Computed values

* SnHfS<sub>2</sub>Se<sub>2</sub> (No. 156), under biaxial strain of -1.5% in the (0001) plane: r²SCAN+rVV10 strain energy 5.739 meV atom⁻¹, mean in-plane stress σ<sub>∥</sub> (positive = tensile) -2.526 GPa
* W<sub>4</sub>S<sub>3</sub>Se<sub>5</sub> (No. 156), uniaxial strain ε = +1.5% along [0001]: GFN1-xTB (tight binding) strain energy 0.929 meV atom⁻¹, applied uniaxial stress (σ > 0 for tension) 1.024 GPa
* alpha-quartz SiO2 (P3221), -4.5% biaxial strain in the (0001) plane, other dimensions held: PBEsol+D3(BJ) strain energy 17.04 meV atom⁻¹, mean in-plane stress σ<sub>∥</sub> (positive = tensile) -5.101 GPa
* Zn<sub>3</sub>MgO<sub>4</sub> (No. 156), under biaxial strain of +1.2% in the (11-20) plane: rigid-ion Morse (force field) strain energy 1.626 meV atom⁻¹, mean in-plane stress σ<sub>∥</sub> (positive = tensile) 1.908 GPa
* Pt<sub>2</sub>SSe<sub>3</sub>, sheet, -1% in-plane biaxial strain: GFN1-xTB (tight binding) strain energy 1.707 meV atom⁻¹, average in-plane stress (tensile positive) -0.713 N/m
* Sn<sub>2</sub>GeSi (No. 115), under biaxial strain of +1% in the (001) plane: PBE+D3 strain energy 1.408 meV atom⁻¹, mean in-plane stress σ<sub>∥</sub> (positive = tensile) 0.828 GPa
* Cd<sub>3</sub>SeTe<sub>2</sub> (No. 21), under biaxial strain of -4.5% in the (100) plane: r²SCAN (remark: doubtful) strain energy 28.91 meV atom⁻¹
* Sn<sub>4</sub>S<sub>3</sub>Se<sub>5</sub> (No. 8), under biaxial strain of -4.5% in the (010) plane: PET-OMAD-S+D3(BJ) (machine-learned potential) strain energy 25.56 meV atom⁻¹, mean in-plane stress σ<sub>∥</sub> (positive = tensile) -4.206 GPa